First-principles data

At the PET-OMAD-S (machine-learned potential) level, ZrAgAl2 in P4/mmm shows a frequency of the lowest Γ-point optical mode (negative values denote imaginary frequencies) of 98.99 cm^-1.

According to HSE06+D3(BJ), ZrTiTe4 in #10 (applied [010]–[100] shear of +3.6%) has a frequency of the lowest Γ-point optical mode (negative values denote imaginary frequencies) of 72.34 cm^-1.

According to rVV10, GeBi2SeTe3 in #160 (biaxially strained by +2.4% in the (11-20) plane) has a frequency of the lowest Γ-point optical mode (negative values denote imaginary frequencies) of 24.27 cm^-1.

At the r2SCAN+rVV10 level, W2TiMoTe8 in #187 (under uniaxial strain of +1.5% in the [11-20] direction, other dimensions fixed) shows a frequency of the lowest Γ-point optical mode (negative values denote imaginary frequencies) of 13.43 cm^-1.

At the WC level, half-Heusler TiPtGe shows a frequency of the lowest Γ-point optical mode (negative values denote imaginary frequencies) of 191.7 cm^-1.

According to DFT-HSE06, L12 TaCo3 in Pm-3m (-0.75% biaxial strain in the (001) plane) has a frequency of the lowest Γ-point optical mode (negative values denote imaginary frequencies) of 178.9 cm^-1.

At the DFT-PBEsol level, CoRh2Ir in #119 shows a frequency of the lowest Γ-point optical mode (negative values denote imaginary frequencies) of 164.7 cm^-1.

According to DFT-PBEsol, Na2YKI5Br in #1 (using the Na2YAgI5Br cell parameters) has a frequency of the lowest Γ-point optical mode (negative values denote imaginary frequencies) of 31.81 cm^-1.

According to DFT-HSE06, InAlBAs3 in #156 has a frequency of the lowest Γ-point optical mode (negative values denote imaginary frequencies) of 49.96 cm^-1.

According to DFT (LDA), HgZn2Te3 in #44 has a frequency of the lowest Γ-point optical mode (negative values denote imaginary frequencies) of 33.02 cm^-1.

At the DFT-PBEsol level, InAl3PAs3 in #156 shows a frequency of the lowest Γ-point optical mode (negative values denote imaginary frequencies) of 43.33 cm^-1.

According to DFT-r2SCAN, chalcopyrite CdSiP2 (under uniaxial strain of +1.5% in the [100] direction, other dimensions fixed) has a frequency of the lowest Γ-point optical mode (negative values denote imaginary frequencies) of 70.21 cm^-1.

According to DFT-HSE06, ZnIn2S2Se2 in #1 (at 4 GPa) has a frequency of the lowest Γ-point optical mode (negative values denote imaginary frequencies) of 74.13 cm^-1.

At the DFT-PBEsol level, Cs2Na2HgAs2 in R-3m shows a frequency of the lowest Γ-point optical mode (negative values denote imaginary frequencies) of 30.20 cm^-1.

At the DFT-HSE06 level, Hf3Fe2Ni in #123 (ε_[100] = +1%, uniaxial) shows a frequency of the lowest Γ-point optical mode (negative values denote imaginary frequencies) of 46.96 cm^-1.

According to DFT-r2SCAN, SrCaO2 in #141 has a frequency of the lowest Γ-point optical mode (negative values denote imaginary frequencies) of 143.0 cm^-1, a directionally averaged lattice thermal conductivity κL at room temperature of 7.772 W m-1 K-1, a lattice thermal conductivity perpendicular to the c axis at room temperature of 7.728 W m-1 K-1, a c-axis component of the lattice thermal conductivity tensor at room temperature of 7.860 W m-1 K-1 and an orientation-averaged phonon thermal conductivity at room temperature for isotopically pure material of 7.798 W m-1 K-1.